Computed values

Q: What does r²SCAN give for Li2BeSnSe4 in I-4 (external pressure of 1.5 GPa) (remark: doubtful)?
A: The mean electron effective mass is 0.71 electron masses.

Q: What does PBEsol+D3 give for C12H14N4O6Hg in P-1?
A: The mean electron effective mass is 1.79 electron masses.